Calculated properties

* surface reaction TiH(CH3)Cl2* → Ti(CH3)Cl2* + H* on the Al-terminated γ-TiAl(110) surface: harmonic transition-state theory on optB88-vdW//rev-vdW-DF2 (remark: the same calculation in rev-vdW-DF2 missed its lab check on barriers) log10 of the rate constant of the forward reaction in s⁻¹ at 200 °C 8.3, log10 of the rate constant of the forward reaction in s⁻¹ at 300 °C 9.3, log10 of the rate constant of the forward reaction in s⁻¹ at 400 °C 10.0, log10 of the reverse rate constant in s⁻¹ at 300 °C, per site at unit coverages 9.0
* substitutional nitrogen impurity (N_O) in an amorphous oxide of In and Zn in the atomic ratio 2:1, charge 0, with N bonded to In at 2.12 Å, In at 2.20 Å, In at 2.22 Å, In at 2.64 Å: r2SCAN (remark: a learned potential made the glass) net Bader charge of that nitrogen atom -1.17 e
* low-density amorphous InGaZnO4 (4.75 g/cm³), O atom (bonded to 1 In and 2 Zn; 2.92 Å from the defect) at an O vacancy (charge 0; the missing O was bonded to 2 Ga and 1 Zn; nearest metals Zn at 1.3 Å, Ga at 1.6 Å, Ga at 1.7 Å, Ga at 3.5 Å and In at 3.8 Å): HSE06 on r²SCAN geometries (remark: such values missed their lab check; a learned potential made the glass) ¹⁷O C_Q 5.01 MHz
* pristine Ru(0001), ordered monolayer of the thiol C11H24OS (R-SH → RS* + ½ H2, R = 11-hydroxyundecyl): BEEF-vdW on rev-vdW-DF2 geometries (remark: this kind of calculation missed its lab check) packing density with the lowest energy per molecule among 3.97, 4.54 and 5.29 5.29 molecules/nm²
* V_O + N near the interface of a-SiO2 on a-InGaZnO4 (model 2), 5.7 Å into the a-SiO2 from interface 1: HISS (remark: one site in one model; not checked against measurements) DFT reaction energy of passivation against N2 molecules, EF at mid-gap in amorphous InGaZnO4 (negative values exothermic) 0.77 eV, passivation energy relative to NH3 less 3/2 H2, EF at midgap of amorphous InGaZnO4 (negative if exothermic) 2.00 eV
* CH3CC adsorbate on the NiAl(110) slab with mixed Al–Ni termination and a pre-existing Al adlayer of 12.8 atoms/nm², cell cross-section 0.94 nm^2: r²SCAN+rVV10//rev-vdW-DF2 (remark: the same calculation in rev-vdW-DF2 missed its lab check on clean surfaces) ΔEf [CH4(g)/H2(g) reference] 4.31 eV, change in adsorption energy relative to the clean surface (positive = weaker binding) 0.51 eV
* hydroxylated monoclinic ZrO2(-111), with 4.5 bridging OH per nm², reaction O-[C4H12NSi]* + Zr(NMe2)4 → O-Zr(NMe2)3* + [C4H12NSi]NMe2* (Zr(NMe2)4 = tetrakis(dimethylamido)zirconium) at a full inhibitor layer of bis(dimethylamino)dimethylsilane (bound by SiMe2(NMe2)2 + H* → SiC4H12N* + C2H7N; 2.3 per nm²), 1.33 nm² cell, gas at 10 Pa: transition-state theory on ωB97M-V//r²SCAN+rVV10 (remark: not checked against measurements; from a constrained structure, not a true saddle; the final products' energy is unknown; the reference layer relaxed to a lower form; with estimated vibrations) base-10 logarithm of the per-site net rate in s⁻¹ at 150 °C, assuming no competing reactions -44.5, base-10 logarithm of the per-site net rate in s⁻¹ at 250 °C, assuming no competing reactions -37.6, base-10 logarithm of the per-site net rate in s⁻¹ at 350 °C, assuming no competing reactions -32.9
* reaction NH3* + O* → NH2* + OH* on Si-terminated C54-TiSi2(111): r²SCAN+rVV10//rev-vdW-DF2 (remark: the same calculation in rev-vdW-DF2 missed its lab check) ETS − EIS, with the reactants adsorbed separately as the initial state 0.68 eV
* bare TiN(100), surface Ti atom (bonded to 5 N, and to N of the adsorbate; level with the adsorbate-free surface's top heavy atom; one of 3 alike) beside intact adsorbed HfCp(NMe2)3, coverage 0.86 per nm²: r²SCAN ΔSCF on r²SCAN+rVV10 geometries (remark: its lab check passed, but had no case like this) Ti 2p3/2 relative binding energy (substrate line set to zero) 0.18 eV, Ti 2p3/2 CLS in the initial-state approximation, relative to the substrate peak 0.26 eV, final-state component of the Ti 2p3/2 CLS (referenced to the substrate line) -0.08 eV
* amorphous SiO2 with 4.1 OH per 100 Å² of surface, reaction [C5H9O2]* + Mo(CO)6 → [C5H9O2]Mo(CO)5* + CO at a full inhibitor layer of pivalic acid (bound by tBuCOOH + OH* → C5H9O2* + H2O; 2.8 per nm²), less one molecule per cell,, simulation cell cross-section 1.45 nm²: ωB97M-V//r²SCAN+rVV10 (remark: not checked against measurements; one patch of a glass that a learned potential made; the slab has a lower form) reaction energy before product desorption, relative to the separated reactants 0.14 eV
* Al/Ir-terminated IrAl(110) with adsorbed N(CH3)2: RPBE//rev-vdW-DF2 (remark: the same calculation in rev-vdW-DF2 missed its lab check) formation energy w.r.t. CH4(g) + NH3(g) + H2(g) 2.59 eV
* amorphous Al2O3 with 7.2 OH per 100 Å² of surface, reaction [C5HF6O2]* + Mo(CO)6 → [C5HF6O2]Mo(CO)5* + CO at a full inhibitor layer of hexafluoroacetylacetone (enol) (bound by Hhfac + OH* → C5HO2F6* + H2O; 2.7 per nm²), simulation cell cross-section 1.11 nm²: rev-vdW-DF2//r²SCAN+rVV10 (remark: not checked against measurements; from a constrained structure, not a true saddle; one patch of a glass that a learned potential made; the slab has a lower form) saddle-point energy relative to the isolated reactants 1.47 eV, activation barrier from the adsorbed state 1.88 eV
* interstitial H near the interface of Si4O5N2 on Si(001), 0.9 Å into the Si from interface 2, bonded to 1 N at charge +1, bonded to 1 Si at charge -1: r2SCAN (remark: one site in one model; its depth differs with its charge; the same calculation in HSE06 missed its lab check) disproportionation energy U_eff for 2 D^q → D^(q+1) + D^(q−1), q = 0 -0.45 eV
* Cu(hfac)(vtms) adsorbed on Al-terminated θ-CuAl2(001), hfac: hexafluoroacetylacetonate, vtms: vinyltrimethylsilane, SiC5H12: detailed balance with unit sticking on r²SCAN+rVV10//rev-vdW-DF2 (remark: the same calculation in rev-vdW-DF2 missed its lab check on binding energies) base-10 logarithm of the desorption rate constant in s⁻¹ at 200 °C -18.1, base-10 logarithm of the desorption rate constant in s⁻¹ at 300 °C -11.5, base-10 logarithm of the desorption rate constant in s⁻¹ at 400 °C -7.0
* aqueous cleavage of the Si-N bond of SiF-NH at a corner of the cage Si4(NH)6, whose other corners bear H (a cluster model of silicon nitride) by acid hydrolysis with H3O⁺, 1 M etchant, 3 more waters treated explicitly, associative channel: r²SCAN-D4/SMD//B3LYP-D4 (remark: this method missed its lab check) reactant-complex free energy at 25 °C, referenced to the free reactants -0.7 kJ/mol, Gibbs free energy change at 25 °C from the separated reactants to transition state 1 (Si-O bond-forming step) 12.5 kJ/mol, free energy ΔG of the reaction intermediate referenced to infinitely separated reactants (adduct, 25 °C) -24.6 kJ/mol, Gibbs free energy ΔG at 25 °C of the second transition state, involving cleavage of the Si–N bond and 3 hydrogen transfers, referenced to infinitely separated reactants -24.4 kJ/mol, Gibbs free energy of the product complex relative to the separated reactants at 25 °C -132.2 kJ/mol
* bare Cu(111) surface, reaction Ru(tmm)(CO)3 → Ru(CO)3* + tmm* (Ru(tmm)(CO)3 = tricarbonyl(trimethylenemethane)ruthenium) at a full inhibitor layer of CF3COOH (bound by CF3COOH → C2O2F3* + ½ H2; 6.1 per nm²), simulation cell cross-section 1.48 nm²: optB88-vdW//r²SCAN+rVV10 (remark: not checked against measurements; a surface atom is drawn up, over an unknown barrier; from a constrained structure, not a true saddle) saddle-point energy relative to the isolated reactants 2.67 eV, activation barrier from the adsorbed state 3.11 eV, change in transition-state energy on inhibition, inhibited minus uninhibited, most favourable site on each surface 2.77 eV
* gas-phase reaction HfCpMe3 → HfCpMe2 + Me: ωB97M-V//PBE0-D3(BJ) (remark: not checked against measurements) BDE at 298 K 332.3 kJ/mol, G(products) − G(reactants) at 298 K and 1 bar 279 kJ/mol, G(products) − G(reactants) at 500 K and 1 bar 243 kJ/mol, G(products) − G(reactants) at 700 K and 1 bar 208 kJ/mol
* the reaction WOI3* → WOI2* + I* on Si-terminated tetragonal WSi2(112): rev-vdW-DF2 (remark: this method missed its lab check; the surface itself rearranges) Ea from the adsorbed reactant 0.00 eV
* intermediate in the aqueous oxidation of the Si-Si bond of Si(SiH3)2(OH)-SiH3 (a cluster model of silicon) by HO2⁻, no further explicit waters, etchant at 1 mol/L, multistep oxidation; at this point: adduct: B3LYP-D4/C-PCM Si–Si_LG distance (LG: leaving group) 2.383 Å
* third intermediate in the aqueous cleavage of the Si-N bond of Si(OH)3-NHSiF3 (a cluster model of silicon nitride) by H3PO4, 3 further explicit waters, etchant at 1 mol/L, associative path; at this point: adduct: ωB97M-V/SMD//B3LYP-D4 Wiberg bond index (WBI) for the Si-N bond to the departing group 0.38, intrinsic atomic orbital (IAO) charge on the Si center 1.88 e, IAO-derived partial atomic charge on the N being displaced -1.00 e
* bare NiSi(010), in the setting Pnma, whose b is the shortest axis, reaction MoCl5 → MoCl4* + Cl* at a full inhibitor layer of aniline (bound by aniline → C6H6N* + H*; 2.7 per nm²), 1.13 nm² cell, gas at 10 Pa: transition-state theory on rev-vdW-DF2//r²SCAN+rVV10 (remark: not checked against measurements; an unconfirmed saddle; the product can fall back, so it assumes a further step that takes 1 s; the slab has a lower form; with estimated vibrations) base-10 logarithm of the per-site net rate in s⁻¹ at 250 °C, assuming no competing reactions 1.4, base-10 logarithm of the per-site net rate in s⁻¹ at 400 °C, assuming no competing reactions 1.0, base-10 logarithm of the per-site net rate in s⁻¹ at 550 °C, assuming no competing reactions -1.0
* Al(CH3)F2 adsorbed on the Mo (111) facet: rev-vdW-DF2 (remark: this method missed its lab check) surface binding energy of the adsorbate, Eb (negative if bound) -3.02 eV, formation energy referenced to solid Al and gas-phase CH4, HF and H2 -5.07 eV
* CH3OH adsorbed on the Pt (111) facet: rev-vdW-DF2 (remark: this method missed its lab check) surface binding energy of the adsorbate, Eb (negative if bound) -0.57 eV, formation energy w.r.t. CH4(g) + H2O(g) + H2(g) 0.60 eV
* aqueous conversion of [MoOCl2(H2O)3] (distorted octahedral, singlet) to [MoCl2(OH)2(H2O)2] (octahedral, triplet), water in the balanced reaction taken as liquid: PBE0-D3(BJ)/SMD//B3LYP-D4 with no outer waters (remark: not checked against measurements) change in standard Gibbs free energy at 25 °C -17.3 kJ/mol
* amorphous Si2N2O with 1.7 NH2, 3.4 OH and 3.4 NH per nm², etch step (*NH)(*O)SiF2 + HF(g) + H2O(g) → (*O)SiF3···*NH2 + H2O(g) (HF adding across the Si-N back bond, with H2O as the proton's relay; once the site has reacted with 1 HF), at the Si that starts bonded to F at 1.58, F at 1.60, O at 1.62 and N at 1.68 Å, 1.18 nm² cell: r²SCAN+rVV10 (remark: this method missed its lab check on barriers; a lower path may exist; its edge-sharing tetrahedra may be unusually reactive; one patch of a glass that a learned potential made; one site of one small amorphous model; the surface is metastable, as it has a lower form) activation energy from the adsorbed state 1.25 eV, ΔETS vs. isolated reactants -0.09 eV
* amorphous In-Ga-Zn oxide (In:Ga:Zn = 2:2:1), In atom (bonded to 6 O; 2.95 Å from the defect) at interstitial H (charge -1; as a hydroxyl; nearest metals Zn at 2.5 Å, In at 2.7 Å, Zn at 2.7 Å, In at 3.0 Å and Ga at 3.1 Å): r2SCAN (remark: not checked against measurements; a learned potential made the glass; metals trap two of the electrons, and in HSE06 such forms are almost never as stable as charge +1; without the cell's charged background, about 0.2 eV higher per unit of positive charge; with the core hole its sign may differ) In 1s binding energy shift in the initial-state approximation, relative to the In mean in the pristine film -0.20 eV, defect-induced initial-state shift in the In 1s binding energy of the same atom 0.28 eV
* Ir(111), with a quarter layer of O in fcc hollows (2×2), reaction RuCp2 → C10H9Ru* + H* (dissociative adsorption), periodic surface cell, 1.02 nm²: r²SCAN+rVV10 (remark: the saddle covers only a later part of the step) TS bond length of the H–C bond that is cleaved 1.51 Å, lower bound on the size of the imaginary frequency along the reaction coordinate at the TS 361 cm⁻¹
* H2S/β-Si3N4(0001) with 6.0 OH and 6.0 NH per nm², coverage 0.67 × 10¹⁴ cm⁻², molecular state: RPA+rSE@PBEsol//r²SCAN+rVV10 (remark: not checked against measurements; the surface is metastable, as it has a lower form) adsorption energy, negative when adsorption is favourable -0.30 eV
* wurtzite GaN with 33.3% Sc on the cation sublattice, stress-free, Ga32Sc16N48 SQS supercell, one configuration: PBEsol (remark: the same calculation in r2SCAN+rVV10 missed its lab check) ordinary component of the high-frequency dielectric tensor, E ⊥ c 6.23, εzz^∞ (z ∥ c) 6.46
* gas-phase electron-impact dissociative ionization AlCl(OSiH3) + e⁻ → Cl⁺ + Al(OSiH3) + 2e⁻: B2GP-PLYP-D3(BJ)//ωB97X-D3(BJ) (remark: not checked against measurements) thermochemical onset at 0 K 15.85 eV
* anatase-phase TiO2 in which 1 Y and 1 Ta replace Ti atoms in a cell of 16 formula units, most stable configuration found, fully relaxed cell, P1 symmetry, ideal anatase axes with a ≤ b: LDA (remark: not checked against measurements; the cell is polar, so this may be a frozen ferroelectric's response; includes local shifts around the defects) P_ionic from formal oxidation states 2.5 μC/cm2
* gas-phase abstraction Ru(cymene)(chd) + H → Ru(cyclo[C(CH(CH2)(CH3))CHCHC(CH3)CHCH])(chd) + H2, chd: 1,3-cyclohexadiene, cymene: p-cymene: PW6B95-D3(BJ)//ωB97X-D3(BJ) (remark: the same calculation in ωB97M-V missed its lab check on activation energies) ΔH‡(298 K) relative to separated reactants on the doublet surface 30.3 kJ/mol